First-principles data

At the r²SCAN+D3(BJ) level, Zn2PN3 in #36 (remark: doubtful: it includes the strain energy of another functional's geometry) shows a formation energy of -0.58 eV/atom.
According to BLYP, CoMn3Ni4 in #123 (+1.6% uniaxial strain along [110]) (remark: not the ground state) has a magnetic moment of 0.98 μB/atom.
At the AM05 level, SrCaS2 in R-3m (+1% biaxial strain in the (10-10) plane) shows an energy relative to the unstrained cell of 1.667 meV/atom and a mean in-plane stress, positive in tension of 1.063 GPa.
At the optB88-vdW level, Na2PdPtP2S8 in #69 shows an electron effective mass of 0.51 m_e.